Calculated properties

We ran HSE06-D3(BJ)//r²SCAN+rVV10 with a CCSD(T) cluster correction on the etch step (*O)3SiF + HCl(g) + H2O(g) → (*O)2SiClF + *OH + H2O(g) (HCl breaking the Si-O back bond, with H2O as the proton's relay) on a-SiO2 (4.1 OH/nm²) (site: Si, initial bonds: F 1.58 Å, O 1.60 Å, O 1.61 Å, O 1.63 Å, bond broken: 1.63 Å, cell area: 1.45 nm²) (remark: not checked against measurements; one patch of a glass that a learned potential made; one site of one small amorphous model; the reference surface relaxed to a lower form; the surface is metastable, as it has a lower form) and found that its E(slab with both reactants co-adsorbed) − E(slab) − ΣE(isolated molecules) is -0.80 eV, its reaction energy from separated reactants to separated products is -0.61 eV, its final-state energy relative to the separated reactants (products still adsorbed) is -1.33 eV and its desorption energy of the gas-phase product is 0.73 eV.